{"compound": "interstitial O near the orthorhombic Hf0.5Zr0.5O2(100)/amorphous SiO2 interface", "system": "1.6 Å into the orthorhombic Hf0.5Zr0.5O2 from interface 2, bonded to 2 Hf + 1 O + 1 Zr at charge +2, bonded to 1 Hf + 2 Zr at charge -2", "method": "r2SCAN meta-GGA", "remark": "one site in one model; one charge is only metastable; its depth differs with its charge; the same calculation in HSE06 missed its lab check", "transition level above valence band of orthorhombic Hf0.5Zr0.5O2 (+2/+1) [eV]": -0.23}